First-principles data

| Compound | System | Theory | Nearest-neighbor Cu-P distance (charge state -1) [Å] | off-center displacement of Cu (charge state -1) [Å] | Nearest-neighbor Cu-P distance (charge state -2) [Å] | off-center displacement of Cu (charge state -2) [Å] |
|---|---|---|---|---|---|---|
| zinc-blende AlP | Cu at the Al position (Cu_Al) | r²SCAN | 2.31 | 0.03 | 2.29 | 0.01 |